Calculations on an isolated sheet of InSbSe3 (R3m) (2 layers) with HSE06 (remark: doubtful) yield an electron affinity of 4.34 eV.